Calculated properties

ordered Sn₀.₃₇₅Si₀.₁₂₅Ge₀.₅ in P4̄3m / revPBE (remark: doubtful: it includes the strain energy of another functional's geometry) / formation energy referenced to the F4̄3m phases of SiGe and SnGe 32.04 meV per atom